Formula; System; Functional; Remark; Energy gained by moving H from an interstitial site 5.1 Å into GaN to the bound site, E_F at the conduction-band edge of GaN [eV]
Si on Ga's site with added H near the interface of Al2O3 on GaN(0001); 3.5 Å into the GaN from its (0001) gallium-face interface with Al2O3 (interface 1); HSE06 hybrid DFT; "one site in one model; not checked against measurements"; 0.71